1. adsorbate-free Mo(110), C atom (bonded to H, 2 C and Ni, and to Mo of the surface; one of 2 alike) of intact adsorbed NiCp2, coverage = 0.89/nm2: PBEsol ΔSCF on r2SCAN+rVV10 geometries (remark: not checked against measurements; partly dissociated, with a bond stretched by over 18%; at best metastable, as a reacted form is lower) C 1s BE shift from C with 4 bonded H neighbors in CH4 vapor (WF of the adsorbate-free surface added) -1.81 eV
2. bare hexagonal La2O3(0001) surface, C atom (bonded to O and 2 C) of intact adsorbed hexafluoroacetylacetone (enol), coverage = 0.83/nm2: HSE06 ΔSCF on r2SCAN+rVV10 geometries (remark: not checked against measurements; a little less sure, as it converged slowly) C 1s core-electron binding energy (CEBE) shift relative to C attached to O and 2 C in hexafluoroacetylacetone vapor, with heavy neighbors 1.31, 1.36 and 1.52 Å away -2.68 eV
3. gaseous carbon dioxide (CO2), C atom (bonded to 2 O), isolated molecule: CCSD(T) with a fixed core hole on r2SCAN+rVV10 geometries C 1s binding energy shift relative to C bonded to 4 H in gas-phase CH4 6.86 eV
4. amorphous HfO2 surface with OH at an areal density of 6.7 nm⁻², C atom (bonded to H and 2 C; one of 5 alike) of intact adsorbed benzaldehyde, coverage = 0.84/nm2: HSE06 ΔSCF on r2SCAN+rVV10 geometries (remark: not checked against measurements; one small patch, and a learned potential made the glass; less sure, as electrons probably drifted into a level that the hole pulls down) core-level C 1s binding-energy shift (relative to C bonded to H and 2 C in gaseous benzaldehyde, a mean over 5 such atoms) -0.67 eV
5. adsorbate-free W(110), C atom (bonded to 2 H, N and C; one of 3 alike) of intact adsorbed NEt3, coverage = 0.88/nm2: RPBE ΔSCF on r2SCAN+rVV10 geometries (remark: not checked against measurements) core-level C 1s binding-energy shift (relative to C bonded to 2 H, N and C in gaseous NEt3, after adding the adsorbate-free surface's work function) -0.62 eV
6. clean NiSi(010) slab (Miller indices referred to the Pnma cell with b shortest), C atom (bonded to 3 H and B, and to Ni of the surface) of intact adsorbed BMe3, coverage = 0.89/nm2: PBEsol ΔSCF on r2SCAN+rVV10 geometries (remark: not checked against measurements; the thin slab distorts; the surface is metastable, as it has a lower form) core-level C 1s binding-energy shift (relative to C bonded to 3 H and B in gaseous BMe3, after adding the adsorbate-free surface's work function) -1.11 eV
7. bare anatase TiO2(101), C atom (bonded to H, 2 C and Mg; one of 2 alike) of intact adsorbed MgCp2, coverage 0.86 per nm²: PBEsol ΔSCF on r2SCAN+rVV10 geometries (remark: not checked against measurements; partly dissociated, with a bond stretched by over 18%) ΔEB(C 1s) relative to C bound to H, 2 C and Mg in the free Mg(C5H5)2 molecule -1.18 eV
8. amorphous Ta2O5 surface with OH at an areal density of 4.7 nm⁻², C atom (in C6H19N3OTa; bonded to 3 H and N; one of 6 alike) of the adsorbed product of the step O-Ta(NMe2)4* + H2O → O-Ta(NMe2)3(OH)* + HNMe2 (earlier: Ta(NMe2)5 binds at O-H and loses NMe2 as HNMe2), coverage = 0.79/nm2: PBEsol ΔSCF on r2SCAN+rVV10 geometries (remark: not checked against measurements; one small patch, and a learned potential made the glass; the surface is metastable, as it has a lower form; the product may have lower forms) C 1s CLS relative to the C bound to 3 H and N in gas-phase PDMAT -0.42 eV